Computed values

Task: estimate the r2SCAN molecular dynamics result for one impact of a neutral 25 eV Cl atom on bare (-111)-oriented monoclinic HfO<sub>2</sub> surface (incident along the normal, on a line that passes 0.80 Å from O 1.2 Å below the top and 1.59 Å from Hf 1.2 Å below the top, slab at 0 K, depths below the host's highest atom, negative above it) (remark: one trajectory, not a mean).
Answer: kinetic energy of the target slab 31.2 fs into the simulation 5.12 eV, kinetic energy of the target slab 40.4 fs into the simulation 12.28 eV, kinetic energy of the target slab 90.2 fs into the simulation 10.57 eV, kinetic energy of the target slab 116.6 fs into the simulation 9.07 eV, kinetic energy of the target slab 140.2 fs into the simulation 9.77 eV and kinetic energy of the target slab 203.8 fs into the simulation 9.73 eV

Q: What does HSE06+rVV10 on r2SCAN+rVV10 geometries give for single Ti atom on freestanding monolayer h-BN with a tetravacancy (one N and its three nearest neighbours missing) (where it lands, in a periodic sheet of 68 atoms)?
A: The HOMO energy referenced to vacuum at the atom-bearing face is -6.39 eV and the ε<sub>LUMO</sub> relative to E<sub>vac</sub> on the atom's side is -4.64 eV.

Task: estimate the HSE06 (partly with r2SCAN force constants) + T-matrix and Boltzmann transport result for Br<sub>N</sub> in AlN (aluminum nitride) (charge +2, no free-carrier scattering, 1e20 defects/cm³) (remark: the same calculation in r2SCAN missed its lab check on dopants that give free carriers).
Answer: avg. phonon-defect scattering rate (ΔM only, f = 2 THz) 0.84 ns⁻¹, avg. phonon-defect scattering rate (ΔM only, f = 3 THz) 5.9 ns⁻¹, avg. phonon-defect scattering rate (ΔM only, f = 4 THz) 32 ns⁻¹, avg. phonon-defect scattering rate (ΔM only, f = 6 THz) 200 ns⁻¹, avg. phonon-defect scattering rate (ΔM only, f = 8 THz) 60 ns⁻¹ and avg. phonon-defect scattering rate (ΔM only, f = 12 THz) 89 ns⁻¹

Task: estimate the ωB97X-D3(BJ) result for gaseous Ta(NH2)3⁺ (doublet, cation of: triamidotantalum).
Answer: ZPVE 2.060 eV

Q: What does transition-state theory with Eckart tunneling on PBE0-D3(BJ)//ωB97X-D3(BJ) give for the gas-phase reaction Ru(dmbd)(CO)2 + Si(NH2)(OSiH3)3 → RuH(NHSi(OSiH3)3)(dmbd)(CO)2 (second reactant: a molecular model of an amino group on oxide; surface modeled: silicon oxynitride; dmbd: 2,3-dimethylbutadiene) (remark: not checked against measurements)?
A: The log10 k<sub>HPL</sub> at 100 °C (k in cm³/molecule/s) is -26.3, the log10 k<sub>HPL</sub> at 200 °C (k in cm³/molecule/s) is -24.6, the log10 k<sub>HPL</sub> at 300 °C (k in cm³/molecule/s) is -23.4 and the log10 k<sub>HPL</sub> at 400 °C (k in cm³/molecule/s) is -22.6.

Task: estimate the DFT (r2SCAN) result for a Ga atom (neighbours O at 1.79, 1.84, 1.87 and 1.87 Å; nearest metal Ga at 3.08 Å; 2.82 Å from the defect) at interstitial H (charge +1; as a hydroxyl; nearest metals Ga at 2.4 Å, In at 2.6 Å, Zn at 2.6 Å, Ga at 2.8 Å and In at 3.1 Å) in amorphous In-Ga-Zn oxide (In:Ga:Zn = 3:2:1) (remark: not checked against measurements; a learned potential made the glass; without the cell's charged background, about 0.2 eV higher per unit of positive charge; with the core hole its sign may differ).
Answer: Ga 1s BE shift (initial state only) vs. mean Ga BE of the defect-free film -0.34 eV and Ga 1s BE shift (initial state only, same atom, defective minus pristine) 0.16 eV

Q: What does harmonic transition-state theory on r2SCAN+rVV10//rev-vdW-DF2 give for the reaction BH2OC(CH3)(CHC(CH3)(O))* → acac* + BH2* on Mo(111) (acac: acetylacetonate) (remark: the same calculation in rev-vdW-DF2 missed its lab check on barriers)?
A: The lg(k<sub>fwd</sub>/s⁻¹) at 200 °C is 9.0, the lg(k<sub>fwd</sub>/s⁻¹) at 300 °C is 9.6, the lg(k<sub>fwd</sub>/s⁻¹) at 400 °C is 10.1, the base-10 logarithm of the per-site reverse rate constant in s⁻¹ at 300 °C and unit coverages is 1.9 and the log10 of the reactive sticking coefficient at 300 °C is 0.0.

Task: estimate the DFT-LDA result for rutile-type TiO<sub>2</sub> ((111) film strained 50% of the way to the lattice of WO2, space group C2/c, the ideal rutile cell's axes a ≤ b, single domain at 0 K and fixed strain) (remark: the same calculation in r2SCAN+rVV10 missed its lab check; undoped rutile TiO2 comes out much too soft).
Answer: static relative permittivity ε<sub>r</sub> (lowest principal value) 91.8, intermediate principal static dielectric constant 99.1 and maximum principal static relative permittivity 246

Task: estimate the HSE06 ΔSCF on r2SCAN+rVV10 geometries result for a C atom (in C6H16NSi; bonded to H, 2 C and N; one of 2 alike) of reacted SiH3(NiPr2) (split into C6H16NSi (on Al and O) and H (on Al)) on clean α-Al<sub>2</sub>O<sub>3</sub>(0001) (coverage 0.73 per nm²) (remark: its lab check passed, but had no case like this; other products may be lower).
Answer: C 1s XPS binding energy referred to the vacuum level of the surface before adsorption and calibrated to a single measured peak 291.41 eV

Task: estimate the LAK on r2SCAN geometries result for an O atom (bonded to 2 Ga and 1 Zn; 3.77 Å from the defect) at an O vacancy (charge +2; the missing O was bonded to 1 In, 1 Ga and 1 Zn; nearest metals Zn at 2.0 Å, In at 2.3 Å, Ga at 2.9 Å, Zn at 3.2 Å and Ga at 3.3 Å) in low-density a-InGaZnO<sub>4</sub> (ρ = 4.75 g/cm³) (remark: such values missed their lab check; a learned potential made the glass).
Answer: ¹⁷O quadrupolar coupling constant C_Q 5.17 MHz

Q: What does hybrid DFT (HSE06) give for Au<sub>Ge</sub> in rhombohedral germanium monotelluride?
A: The d<sub>NN</sub>(Au–Te) at q = -1 is 2.70 angstrom and the displacement of Au from the lattice site in charge state -1 is 0.64 angstrom.

Task: estimate the PBEsol on r2SCAN geometries result for an Cu atom inserted into amorphous ZrSiO<sub>4</sub> (charge +1, Fermi level at mid-gap, mean over cells' lowest sites) (remark: not checked against measurements; a learned potential made the glass).
Answer: dissolution energy relative to bulk Cu 0.46 eV and dissolution energy with respect to a free Cu atom -3.62 eV

Task: estimate the rev-vdW-DF2 result for NH<sub>2</sub> adsorbed on Ir(111) (1.03 nm² cell).
Answer: work function for an areal density of 15.5 adsorbates per nm² 4.08 eV and average Bader charge per adsorbate at a coverage of 15.5 nm⁻² -0.25 e

Task: estimate the r2SCAN+rVV10 result for tetragonal (P42/nmc) HfO2 with Al on 6.25% of the cation sites and compensating vacancies on 1.56% of the O sites (clamped to the polar phase's (111) plane at -2% biaxial strain, in its own lowest orientation, one quasi-random Hf30Al2O63 cell) (remark: the tetragonal cell is distorted, and is tetragonal only on average).
Answer: density 10.186 g/cm³ and effective polar-mode frequency 275 cm⁻¹

Q: What does r2SCAN ΔSCF on r2SCAN+rVV10 geometries give for a Mo atom (in Cl2MoO; bonded to O and 2 Cl, and to 2 Co of the surface) of reacted MoOCl4 (split into Cl2MoO (on Co) and 2 × Cl (on Co)) on bare Co(0001) (coverage 1.19 per nm²) (remark: not checked against measurements; other products may be lower; about the mean of a spin-split line; less sure for a transition metal in a compound)?
A: The work-function-corrected Mo 3d5/2 binding-energy shift (φ of the adsorbate-free surface added) relative to Mo coordinated by O and 4 Cl in the free MoOCl<sub>4</sub> molecule is -6.22 eV, the initial-state part of the Mo 3d5/2 shift (relative to Mo bonded to O and 4 Cl in gaseous MoOCl4, after adding the adsorbate-free surface's work function) is -2.63 eV and the final-state (screening) part of the Mo 3d5/2 shift (relative to Mo bonded to O and 4 Cl in gaseous MoOCl4, after adding the adsorbate-free surface's work function) is -3.59 eV.

Task: estimate the r2SCAN+rVV10 result for the band of the Mo-Cl stretch of Cl bonded to Mo (one mode per cell) at the reacting site after the step MoO2Cl2 → MoOCl2* + O* on bare Ru(0001) (1.0 nm² cell) (remark: such values missed their lab check in r2SCAN+rVV10; the product may have lower forms).
Answer: harmonic wavenumber 398 cm⁻¹

Q: What does DFT-LDA give for a parallel bilayer of PtS2 on H-MoTe2 in AbA BcA stacking (sites lettered from the bottom, anions in capitals, strained to a common lattice) (remark: not checked against measurements)?
A: The valence band edge referenced to the upper vacuum level is -5.588 eV and the vacuum-aligned CBM (top-side vacuum reference) is -4.755 eV.

Q: What does DFT (r2SCAN) give for Ni<sub>In</sub> in bixbyite indium(III) oxide (Ia-3, cubic) (on the 8a site with 6 O neighbours at a mean 2.18 Å)?
A: The Bader charge of the Ni atom in charge state +1 is 1.56 e, the Bader charge of the Ni atom in charge state 0 is 1.47 e and the Bader charge of the Ni atom in charge state -1 is 1.31 e.

Task: estimate the r2SCAN with HSE06 band edges result for N<sub>F</sub> in alpha-aluminium fluoride (R-3c, rhombohedral) (in the growth that favours it most, with chemical potentials relative to the elements of -1.03 eV for N and -4.43 eV for F) (remark: an unsure finite-size correction; not checked against measurements).
Answer: formation energy at the VBM for charge state +4 -2.60 eV, formation energy at the VBM for charge state +3 -2.80 eV and formation energy at the VBM for charge state -2 20.92 eV

Task: estimate the RPBE on r2SCAN geometries result for Cu migration by the interstitial mechanism in Zr (P63/mmc) (remark: not checked against measurements; a lower path may be missing).
Answer: transition-state solution energy of Cu, highest saddle, vs. elemental bulk Cu 1.84 eV

Q: What does CCSD(T)//ωB97X-D3(BJ) give for the gas-phase dissociative ionization e⁻ + SiMe3 → SiMe2 + CH3⁺ + 2 e⁻ (remark: not checked against measurements)?
A: The thermodynamic threshold energy at 0 K is 12.46 eV.

Q: What does ωB97X-D3(BJ) give for gaseous [(TaF5)2]⁺ (doublet, cation of: tantalum pentafluoride dimer)?
A: The d(Ta–Ta) is 3.380 angstrom and the minimum internuclear distance r<sub>min</sub>(Ta–F) is 1.811 angstrom.

Q: What does harmonic transition-state theory on RPBE//rev-vdW-DF2 give for Ru(C<sub>2</sub>H<sub>5</sub>)Cl(CO)<sub>3</sub>(ads) → RuCl(CO)<sub>3</sub>(ads) + C<sub>2</sub>H<sub>5</sub>(ads) on RuAl(100) with Al termination?
A: The lg(k<sub>fwd</sub>/s⁻¹) at 200 °C is 7.6, the lg(k<sub>fwd</sub>/s⁻¹) at 300 °C is 8.7, the lg(k<sub>fwd</sub>/s⁻¹) at 400 °C is 9.5 and the base-10 logarithm of the per-site reverse rate constant in s⁻¹ at 300 °C and unit coverages is 1.9.

Q: What does r2SCAN on r2SCAN+rVV10 geometries give for a surface Ni atom (bonded to 6 Al and 4 Ni, and to Ti of the adsorbate; 0.3 Å below the adsorbate-free surface's top heavy atom) beside intact adsorbed Ti(OMe)4 on bare NiAl(110) (coverage 1.08 per nm²)?
A: The net Bader charge of the nickel atom in the ground state is -2.13 e and the final-state Bader charge of Ni, including the core-hole charge is -1.49 e.